Simulation summary

Q: What does rMS-RPBEl give for the Mo₂RhNi (100) surface [#139] (5.6 Å slab)?
A: The workfunction is 4.22 eV.